| Formula | Space group | Method | Remark | Result |
|---|---|---|---|---|
| Ba2In3Sn2 | C2/m, No. 12 | r²SCAN | - | C11 64.7 GPa; C12 27.8 GPa; C13 21.4 GPa; C22 65.5 GPa; C23 26.1 GPa; C33 50.9 GPa |
| C28H32O4S2 | P-1, No. 2 | r2SCAN+rVV10 | - | C45 -3.1 GPa; C46 -4.4 GPa; C56 3.8 GPa |
| Sc2Rh4ZnSn | R-3m, No. 166 | r²SCAN | - | C11 290 GPa; C12 117 GPa; C13 111 GPa; C33 295 GPa; C44 77.6 GPa; C14 -9.2 GPa |
| CdZnSe2 | I-42d, No. 122 | r2SCAN+rVV10 | - | C11 78.4 GPa; C12 52.8 GPa; C13 52.3 GPa; C33 74.2 GPa; C44 30.0 GPa; C66 29.6 GPa |
| CdV2(P2O7)2 | P-1 | r2SCAN+U | - | C24 -16.8 GPa; C25 -42.8 GPa; C26 -3.4 GPa; C34 -3.6 GPa; C35 -14.1 GPa; C36 13.1 GPa |
| Ba3P14 | P21/c | r²SCAN | - | C44 14.6 GPa; C55 11.7 GPa; C66 19.3 GPa; C15 1.2 GPa; C25 4.4 GPa; C35 -2.0 GPa |
| C16H20N8O8Zn | P-1, No. 2 | r2SCAN+rVV10 | - | C24 20.8 GPa; C25 9.6 GPa; C26 13.0 GPa; C34 10.9 GPa; C35 1.3 GPa; C36 4.8 GPa |
| CaAu2Al | Pnma | r²SCAN | - | C11 120 GPa; C12 69.6 GPa; C13 58.3 GPa; C22 168 GPa; C23 69.3 GPa; C33 77.6 GPa |
| CaSb2F12 | C2 | r2SCAN+rVV10 | - | C11 29.3 GPa; C12 11.2 GPa; C13 13.7 GPa; C22 29.5 GPa; C23 11.4 GPa; C33 44.6 GPa |
| Ca2In3Ga2 | C2/m | r²SCAN | - | C11 77.6 GPa; C12 27.2 GPa; C13 28.2 GPa; C22 93.4 GPa; C23 24.6 GPa; C33 93.7 GPa |
| La4SnAsTe2 | P2/m, No. 10 | r2SCAN+rVV10 | - | C11 102 GPa; C12 31.3 GPa; C13 44.3 GPa; C22 102 GPa; C23 44.6 GPa; C33 85.5 GPa |
| Zr5Sb3O | P63/mcm, No. 193 | r²SCAN | - | C11 213 GPa; C12 110 GPa; C13 85.9 GPa; C33 202 GPa; C44 57.2 GPa |
| SrMgAu2Al2 | P-3m1, No. 164 | r²SCAN | - | C11 154 GPa; C12 62.5 GPa; C13 29.6 GPa; C33 99.6 GPa; C44 26.8 GPa; C14 0.9 GPa |
| Ba2Mg3H10 | C2/m, No. 12 | r²SCAN | - | C46 0.6 GPa |
| Ti2Ta3W | P-1, No. 2 | r²SCAN | - | C24 -5.1 GPa; C25 -1.1 GPa; C26 -11.4 GPa; C34 -1.2 GPa; C35 -1.9 GPa; C36 6.1 GPa |
| C17H17NO | P21, No. 4 | r2SCAN+rVV10 | - | C11 17.5 GPa; C12 8.9 GPa; C13 9.9 GPa; C22 21.2 GPa; C23 9.5 GPa; C33 16.8 GPa |
| Mg5PdAu4 | P4/mmm, No. 123 | r²SCAN | - | C11 115 GPa; C12 81.1 GPa; C13 88.6 GPa; C33 107 GPa; C44 58.3 GPa; C66 56.6 GPa |
| La5As4P | Immm | r2SCAN+rVV10 | - | C44 33.3 GPa; C55 71.5 GPa; C66 33.4 GPa |
| AgCuP2O6 | C2/c, No. 15 | r²SCAN | elastically unstable | C11 49.0 GPa; C12 27.5 GPa; C13 68.8 GPa; C22 43.8 GPa; C23 51.4 GPa; C33 158 GPa |
| Ba4Bi2O9 | P-1 | r²SCAN | - | C11 123 GPa; C12 71.3 GPa; C13 50.8 GPa; C22 139 GPa; C23 55.7 GPa; C33 101 GPa |
| Sr3InAs3 | Pnma, No. 62 | r2SCAN+rVV10 | - | C44 31.6 GPa; C55 27.7 GPa; C66 27.6 GPa |
| CaYPdPt | F-43m, No. 216 | r²SCAN | - | C11 136 GPa; C12 67.8 GPa; C44 35.1 GPa |
| Zr2CoCuSn2 | P3m1, No. 156 | r²SCAN | - | C11 209 GPa; C12 81.8 GPa; C13 74.4 GPa; C33 165 GPa; C44 85.7 GPa; C14 4.8 GPa |
| C2H5CuO4P | P21/c | r2SCAN+rVV10 | - | C11 36.7 GPa; C12 7.8 GPa; C13 6.0 GPa; C22 72.6 GPa; C23 20.4 GPa; C33 48.8 GPa |